With r2SCAN meta-GGA, we obtain for a Zn atom (bonded to 2 O and 1 H; to 4 O without the defect; 1.73 Å from the defect) at interstitial H (charge -1; as H on metal; nearest metals Zn at 1.7 Å, Zn at 1.7 Å, Zn at 1.9 Å, Zn at 3.1 Å and Zn at 3.2 Å) in amorphous ternary oxide containing indium and zinc in a mole ratio of 1 to 5 (remark: not checked against measurements; a learned potential made the glass; usually not the lowest form at this charge; without the cell's charged background, about 0.2 eV higher per unit of positive charge; with the core hole its sign may differ) a Zn 1s binding energy shift in the initial-state approximation, relative to the Zn mean in the pristine film of 1.88 eV and an initial-state Zn 1s core-level binding energy shift relative to the same atom in the defect-free structure of 1.39 eV.

With r2SCAN meta-GGA, we obtain for a Zn atom (bonded to 4 O; 3.36 Å from the defect) at an O vacancy (charge 0; the missing O was bonded to 2 In and 1 Zn; nearest metals Zn at 1.2 Å, In at 1.9 Å, In at 2.1 Å, Zn at 3.2 Å and Zn at 3.4 Å) in amorphous ternary oxide containing indium and zinc in a mole ratio of 1 to 3 (remark: not checked against measurements; a learned potential made the glass; with the core hole its sign may differ) a Zn 1s binding energy shift in the initial-state approximation, relative to the Zn mean in the pristine film of -0.24 eV and an initial-state Zn 1s core-level binding energy shift relative to the same atom in the defect-free structure of 0.08 eV.

With r2SCAN meta-GGA, we obtain for a Zn atom (bonded to 3 O; 2.56 Å from the defect) at interstitial H (charge -1; as a hydroxyl; nearest metals Ga at 2.4 Å, Zn at 2.4 Å, Zn at 2.5 Å, Zn at 2.6 Å and Zn at 2.7 Å) in amorphous ternary oxide containing gallium and zinc in a mole ratio of 1 to 2 (remark: not checked against measurements; a learned potential made the glass; metals trap two of the electrons, and in HSE06 such forms are almost never as stable as charge +1; without the cell's charged background, about 0.2 eV higher per unit of positive charge; with the core hole its sign may differ) a Zn 1s binding energy shift in the initial-state approximation, relative to the Zn mean in the pristine film of 0.20 eV and an initial-state Zn 1s core-level binding energy shift relative to the same atom in the defect-free structure of -0.28 eV.